the reaction Al(acac)(CH3)* → Al(CH3)* + acac* on Ru(10-15) (acac: acetylacetonate) was studied in r²SCAN+rVV10//rev-vdW-DF2 (remark: this method puts whole depositions too far uphill), where its reaction energy for separately adsorbed reactants and products equals 0.20 eV. An O atom (bonded to 2 In and 1 Ga; 2.91 Å from the defect) at an O vacancy holding one H (charge +1; as H on metal; the missing O was bonded to 2 Ga and 1 Zn; nearest metals Ga at 1.7 Å, Ga at 1.9 Å, Zn at 2.3 Å, Ga at 3.6 Å and In at 3.8 Å) in low-density a-InGaZnO4 (ρ = 4.75 g/cm³) was studied in LAK on r²SCAN geometries (remark: such values missed their lab check; a learned potential made the glass), where its ¹⁷O C_Q equals 4.48 MHz. Within r2SCAN, an O atom (bonded to 1 In, 2 Ga and 1 Zn at 1.94 to 2.36 Å) in amorphous InGaZnO_x (In/Ga/Zn molar ratio 2/2/1) (no defects, quench #4) (remark: such values missed their lab check; a learned potential made the glass) is found to have a ¹⁷O C_Q of 3.64 MHz and a η (EFG) of 0.44. polar orthorhombic (Pca21) HfO2 ((011) film at +1% in-plane biaxial strain, single-domain switching via the tetragonal structure) was studied in PBEsol (remark: not checked against measurements; the tetragonal structure is no minimum here, so the path may pass by others), where its polarization switching barrier equals 84.2 meV per formula unit and its Ps = ΔP/2 along the c axis equals 52.0 μC/cm2. Within transition-state theory on r²SCAN+rVV10, (1,3-cyclohexadiene)(p-cymene)ruthenium adsorbed on amorphous Al2O3 with 7.2 OH per 100 Å² of surface (1.11 nm² supercell, gas pressure 10 Pa) (remark: not checked against measurements; includes a surface proton's move; one patch of a glass that a learned potential made; the slab has a lower form) is found to have a base-10 logarithm of the equilibrium fractional coverage of the intact adsorbate at 250 °C, without reactions of -3.2. the reaction VO2Cl(g) + e⁻ → VOCl(g) + O⁻(g) was studied in ωB97M-V//ωB97X-D3(BJ) (remark: not checked against measurements; unsure, as CCSD(T) disagrees), where its thermochemical onset at 0 K equals 3.47 eV. the splitting of surface-bound SiH into adsorbed hydrogen and silicon atoms on Ir(211) was studied in r²SCAN+rVV10//rev-vdW-DF2 (remark: the same calculation in rev-vdW-DF2 missed its lab check), where its activation barrier relative to the adsorbed reactant equals 0.29 eV. Within r²SCAN+rVV10, an isolated slab of 6 cation layers cleaved from bulk rutile SnO2 (P42/mnm) along the (100) plane (2×1 cell, with 1 × (O replaced by 2 Cl) on each face per 30 Å² cell) (remark: not checked against measurements) is found to have a ⟨dM–O⟩ for surface μ_3-O of 2.08 Å and a mean Bader charge qB of μ_3-O at the surface of -1.27 e. the reaction HF* → F* + H* on Si-terminated tetragonal WSi2(112) was studied in RPBE//rev-vdW-DF2, where its activation barrier relative to the adsorbed reactant equals 0.49 eV and its saddle-point energy with respect to the gaseous reactant equals 0.41 eV. TiO2 anatase ((100) film at -0.5% biaxial strain, space group Imma, the ideal anatase cell's axes) was studied in r²SCAN+rVV10 (remark: not checked against measurements), where its a-axis length equals 3.791 Å, its unit cell parameter b equals 3.756 Å, its lattice constant c equals 9.480 Å and its volume per formula unit equals 33.74 Å³. Within RPBE//rev-vdW-DF2, the reaction RhCp(CO)2* → RhCp(CO)* + CO* on Rh(111) precovered with 1.3 (Cp) per nm² (surface cell area 1.57 nm²) (remark: the clean surface's value is doubtful) is found to have a change in apparent activation energy relative to the clean surface, both measured from the gas phase of 0.15 eV. Within ωB97M-V//ωB97X-D3(BJ), the gas-phase dissociation HfCl3(OEt) → HfCl3 + OEt (remark: not checked against measurements; a structure keeps a stray imaginary mode) is found to have an energy required to break the bond at T = 0 K of 5.34 eV. the gas-phase dissociative electron attachment e⁻ + BCl2(OMe) → BCl(OMe) + Cl⁻ was studied in B2GP-PLYP-D3(BJ)//ωB97X-D3(BJ) (remark: not checked against measurements), where its thermochemical onset at 0 K equals 1.56 eV. Within r²SCAN with semicore states, an In atom (bonded to 6 O at 2.12 to 2.30 Å) in amorphous InGaZnO_x (In/Ga/Zn molar ratio 3/1/2) (no defects, quench #4) (remark: such values missed their lab check, which had only other elements; a learned potential made the glass) is found to have a C_Q (e²qQ/h) of ¹¹⁵In of -88 MHz. A Ga atom (neighbours O at 1.87, 1.89, 1.91, 1.93 and 2.00 Å; nearest metal Ga at 2.84 Å; 2.24 Å from the defect) at an O vacancy (charge +2; the missing O was bonded to 1 In and 2 Ga; nearest metals In at 2.2 Å, Ga at 2.2 Å, Ga at 2.3 Å, In at 3.4 Å and Zn at 3.4 Å) in amorphous InGaZnO_x (In/Ga/Zn molar ratio 2/3/1) was studied in LAK on r²SCAN geometries (remark: such values missed their lab check; a learned potential made the glass), where its ⁷¹Ga quadrupole coupling constant (C_Q) equals 17.9 MHz and its η (EFG) equals 0.35. Ag segregant at the Ti-terminated Cu(111)/TiN(111) coincidence interface (0.66 nm² of interface per solute atom, surface cell ratio 4:3, relative rotation 30°, residual TiN strain -2.4% / -2.4%) was studied in r2SCAN (remark: not checked against measurements; an idealized interface, with no sites tried inside the TiN), where its lowest segregation energy, referenced to a substitutional site in bulk Cu (negative values favour segregation) equals -0.03 eV. Within PBEsol on HSE06 geometries, the model's 3 O atoms bonded to two Zn, one Al and one Ga in the amorphous InGaZn4O7 in a stack of amorphous Al2O3 on amorphous InGaZn4O7 (remark: atoms' shifts narrowly missed their lab check; one small model of the interface) is found to have a ⟨ΔEB⟩ of O 1s (initial state, zero at the mean line inside the amorphous InGaZn4O7) of 0.04 eV, a minimum initial-state O 1s core-level shift relative to the mean line inside the amorphous InGaZn4O7 of -0.75 eV and a maximum initial-state O 1s XPS chemical shift, measured from the mean peak position inside the amorphous InGaZn4O7 of 0.57 eV. gaseous InMe2(Me-amd) (name: (N,N'-dimethylacetamidinato)dimethylindium) was studied in binary-encounter-Bethe (BEB) theory on Hartree-Fock orbitals with an ωB97M-V threshold (remark: not checked against measurements), where its electron-impact total ionization cross section (TICS) at 50 eV equals 22.6 Å², its electron-impact total ionization cross section (TICS) at 70 eV equals 24.1 Å², its electron-impact total ionization cross section (TICS) at 100 eV equals 23.7 Å², its electron-impact total ionization cross section (TICS) at 200 eV equals 19.1 Å², its electron-impact total ionization cross section (TICS) at 500 eV equals 11.4 Å² and its electron-impact total ionization cross section (TICS) at 1000 eV equals 6.97 Å². Within r²SCAN-D4//ωB97X-D3(BJ), the gas-phase DEA pathway of InH3(OH2) with InH3⁻ as the ionic fragment and H2O as the neutral fragment (remark: not checked against measurements) is found to have a thermochemical onset at 0 K of -0.21 eV. the gas-phase reaction e + Ta(OH)3 → OH⁺ + Ta(OH)2 + 2e was studied in ωB97M-V//ωB97X-D3(BJ) (remark: not checked against measurements; a ground state's spin is unsure), where its thermochemical onset at 0 K equals 18.20 eV. gaseous Sc(iBu)Cl2 was studied in PBE0-D3(BJ), where its dipole moment μ equals 4.40 D, its highest occupied molecular orbital eigenvalue, ε_HOMO equals -7.00 eV, its theoretical E_LUMO − E_HOMO equals 5.43 eV, its zero-point correction equals 320.7 kJ mol⁻¹, its standard molar entropy at 298 K equals 428 J/(mol K) and its harmonic wavenumber of the strongest infrared band equals 497 1/cm. An In atom (bonded to 6 O; 3.52 Å from the defect) at an O vacancy holding two H (charge +2; as one H on metal and a hydroxyl; the missing O was bonded to 1 In and 2 Ga; nearest metals Ga at 1.6 Å, In at 2.1 Å, Ga at 2.7 Å, Ga at 3.0 Å and In at 3.2 Å) in amorphous oxide of In and Ga in the atomic ratio 1:1 was studied in HSE06 on r²SCAN geometries (remark: such values missed their lab check, which had only other elements; a learned potential made the glass), where its C_Q (e²qQ/h) of ¹¹⁵In equals -271 MHz. A C atom (in C2H6NSn; bonded to 3 H and N) of reacted Sn(NMe2)4 (split into C2H6NSn (on Si and Ti), 2 × C2H6N (on Ti) and C2H6N (on Si)) on clean C54-TiSi2(001) slab (coverage 0.64 × 10¹⁴ cm⁻²) was studied in r²SCAN on r²SCAN+rVV10 geometries (remark: the thin slab distorts; the surface is metastable, as it has a lower form; other products may be lower; the hole is probably overscreened in this small cell; a charge-transfer final state, so the main line may lie higher), where its Bader charge of C with the core hole (hole charge included) equals -0.73 e and its number of electrons gained by the adsorbate on core-hole formation from Bader analysis, which overestimates the charge transfer equals 0.63. Within LAK + Boltzmann transport with a constant mean free path, BaPb [Cmcm, no. 63] (r2SCAN-optimized geometry with lattice parameters c < a < b) (remark: the same calculation in r2SCAN missed its lab check; so anisotropic that a polycrystal's value can lie far from the mean) is found to have an apparent carrier concentration from the magnitude of the mean Hall coefficient at 295 K of 0.269 ×10²² cm⁻³ and a Hall mobility μH at 295 K per nanometer of mean free path of 3.72 cm²/(V s). Within scalar-relativistic PBE0, an isolated pair of neutral Be and As atoms (lowest electronic state found, relative to the separate atoms) (remark: not checked against measurements) is found to have an interaction potential at an internuclear distance of 0.8 Å of 65.05 eV, an interaction potential at an internuclear distance of 0.9 Å of 42.68 eV, an interaction potential at an internuclear distance of 1 Å of 28.67 eV, an interaction potential at an internuclear distance of 1.1 Å of 19.26 eV, an interaction potential at an internuclear distance of 1.2 Å of 12.68 eV and an interaction potential at an internuclear distance of 1.3 Å of 8.105 eV. Within LAK on r²SCAN geometries, an O atom (bonded to 2 Ga and 2 Zn; 2.83 Å from the defect) at an O vacancy holding two H (charge +2; as one H on metal and a hydroxyl; the missing O was bonded to 3 In and 1 Ga; nearest metals Ga at 1.8 Å, In at 2.3 Å, In at 2.5 Å, In at 2.5 Å and Ga at 3.6 Å) in amorphous InGaZnO_x (In/Ga/Zn molar ratio 2/1/2) (remark: such values missed their lab check; a learned potential made the glass; the sign means little, as η is near 1) is found to have a ¹⁷O C_Q of 2.47 MHz. The reaction C2H5O* → C2H4 + O* + H* at a full inhibitor layer of ethanol (bound by EtOH + OH* → C2H5O* + H2O; 4.5 per nm²) on hydroxylated ZrO2(-111) in the monoclinic phase, with 4.5 bridging OH/nm² (1.33 nm² supercell) was studied in rev-vdW-DF2//r²SCAN+rVV10 (remark: r2SCAN+rVV10 missed its lab check on layers' densities and losses), where its activation energy barrier equals 1.68 eV, its reaction energy before product desorption equals 0.95 eV, its reaction energy after desorption of the gaseous product equals 1.24 eV and its reaction energy for desorption of the gaseous product equals 0.29 eV. A Ge dopant on an As site in monoclinic As2Se3 (site 4e (3 × Se, mean bond length 2.42 Å)) was studied in r²SCAN+rVV10 with HSE06 band edges (remark: this method missed its lab check), where its highest stable defect charge state equals 1 e and its lowest stable defect charge state equals -1 e. The exchange of a host Cu atom with a neighboring Cu vacancy in Cu2Al3 [P-3m1, no. 164] (d = 4.14 Å, Δ(x, y, z) = (0.33, 0.67, -0.68) in fractional coordinates) was studied in PBEsol (remark: not checked against measurements; the jump passes through an intermediate minimum), where its activation barrier for the jump equals 1.55 eV. a wurtzite AlN(0001) capacitor with short-circuited W(110) electrodes (thickness 8 cation planes, bcc-W strained in plane to the ferroelectric, atomically sharp interfaces, monodomain) was studied in LDA on r²SCAN+rVV10 geometries (remark: the same calculation in HSE06 missed its lab check), where its φBn at the interface where P points from the electrode into the film equals 1.77 eV, its electron SBH at the interface on the head side of the polarization vector equals 2.56 eV, its φBp at the interface where P points from the electrode into the film equals 2.58 eV and its EF − EV at the interface that the polarisation points towards equals 1.78 eV. Within DD-PBE0 on HSE06 geometries, an O dopant on a P site in zinc-blende GaP (charge 0, spin 1/2, about C3v symmetry, nucleus: Ga with 4 P at 2.36 Å, 3.87 Å from the atom with the most spin, mean of 3 alike) (remark: the isotropic part lacks core polarization) is found to have a ⁶⁹Ga isotropic hyperfine coupling of 111 MHz and an axial hyperfine coupling constant b of ⁶⁹Ga (with A∥ = a + 2b) of 4.86 MHz. Fe adatom on free-standing graphene with a divacancy having 4 edge C atoms substituted by N (relaxed adsorbed position, 70 atoms per periodic cell of the sheet) was studied in r²SCAN+rVV10, where its vacuum level on the atom's side minus Fermi level equals 4.17 eV.